Simulation summary

formula	system	functional	remark	core-level O 1s binding energy (from the vacuum level of the adsorbate-free surface, calibrated to one measured line) [eV]	core-level O 1s binding-energy shift (relative to the substrate's own line) [eV]
F-terminated amorphous HfO2 (6.7 F nm⁻²)	O atom (bonded to 2 H, and to Hf of the surface; donating an H bond to F) of intact adsorbed H2O, coverage 0.84 per nm²	HSE06 ΔSCF on r²SCAN+rVV10 geometries	its lab check passed, but had no case like this; one small patch, and a learned potential made the glass; the surface is metastable, as it has a lower form; a bond of the surface opens	540.12	4.49